Simulation summary

CH$_{3}$F* → CH$_{3}$* + F* on the Al-terminated Ni$_{2}$Al$_{3}$(10$\bar{1}$1) surface was studied in rev-vdW-DF2 (remark: a structure isn't fully relaxed), where its C-F bond length in the transition state (breaking bond) equals 1.81 Å, its magnitude of the TS imaginary frequency with the slab atoms held fixed equals 412 cm-1, its net QTAIM charge on the adsorbate in the transition state equals -0.48 e and its E$_{ZPE}$(TS) − E$_{ZPE}$(IS) equals -0.10 eV.
Within rev-vdW-DF2, the formation of C* and F* from surface-bound CF on the (0001) facet of Ru with preadsorbed I at an areal density of 5.9 nm⁻² (slab area 1.02 × 10⁻¹⁴ cm² per cell) is found to have a C-F bond length in the transition state (breaking bond) of 1.88 Å, a magnitude of the TS imaginary frequency with the slab atoms held fixed of 212 cm-1, a net QTAIM charge on the adsorbate in the transition state of -0.92 e and an E$_{ZPE}$(TS) − E$_{ZPE}$(IS) of -0.05 eV.